First-principles data

Task: estimate the ωB97M-V/SMD//B3LYP-D4 result for Si–N bond scission by N(CH3)4⁺/OH⁻ in water for the Si(NH2)(OH)2-NH2 cluster model of silicon nitride (3 further explicit waters, etchant at 1 mol/L, its parts already together, associative path) (remark: this method missed its lab check).
Answer: Gibbs energy of the reactant complex relative to the separated reactants (25 °C) -6.5 kJ/mol, Gibbs energy of the first transition state relative to the separated reactants (Si-O forms and H transfer, 25 °C) 48.9 kJ/mol, Gibbs energy of the first intermediate relative to the separated reactants (adduct, 25 °C) 19.0 kJ/mol, Gibbs energy of the second transition state relative to the separated reactants (H transfer, 25 °C) 38.8 kJ/mol, Gibbs energy of the second intermediate relative to the separated reactants (adduct, 25 °C) 1.8 kJ/mol and Gibbs energy of the third intermediate relative to the separated reactants (adduct, 25 °C) 4.3 kJ/mol

Q: What does LC-ωPBE-D3(BJ)/SMD//B3LYP-D4 give for the NbO(OH)2-NHNbO(OH)2 + H2O2 reaction (aq, Nb–N cleavage, O–O retained, cluster model of oxidized Nb nitride surface) (3 further explicit waters, etchant at 1 mol/L, a path on which the metal first binds the new group) (remark: this method missed its lab check; includes the metal's uptake of water; the metal may hold too few waters; forms with a further bridge, which can be much lower, were left out)?
A: The Gibbs energy of the reactant complex relative to the separated reactants (25 °C) is -65.3 kJ/mol, the Gibbs energy of the first intermediate relative to the separated reactants (with the bond whole and a new group other than water on the metal, 25 °C) is -77.2 kJ/mol, the Gibbs energy of the second transition state relative to the separated reactants (H transfer, 25 °C) is -72.0 kJ/mol, the Gibbs energy of the second intermediate relative to the separated reactants (with the bond whole and a new group other than water on the metal, 25 °C) is -77.1 kJ/mol and the Gibbs energy of the third transition state relative to the separated reactants (Nb-N breaks and H transfer, 25 °C) is -67.3 kJ/mol.

Task: estimate the r²SCAN-D4/SMD//B3LYP-D4 result for the aqueous cleavage of the B-O bond of [BF3-OH]⁻ by HF with H3O⁺ (3 further explicit waters, etchant at 1 mol/L, its parts already together, direct path with no adduct) (remark: this method missed its lab check).
Answer: Gibbs energy of the reactant complex relative to the separated reactants (25 °C) -7.2 kJ/mol

Task: estimate the PBE0-D3(BJ)/SMD//B3LYP-D4 result for Nb-O bond breaking by H2O in the water-solvated NbO(OH)2-ONbO(OH)2 cluster model of Nb2O5 (3 further explicit waters, in pure water, hydrolysis) (remark: this method missed its lab check; includes the metal's uptake of water; the metal may hold too few waters; forms with a further bridge, which can be much lower, were left out).
Answer: Gibbs energy of the reactant complex relative to the separated reactants (25 °C) -13.5 kJ/mol, Gibbs energy of the transition state relative to the separated reactants (Nb-O breaks, 25 °C) 20.0 kJ/mol and Gibbs energy of the product complex relative to the separated reactants (25 °C) 7.2 kJ/mol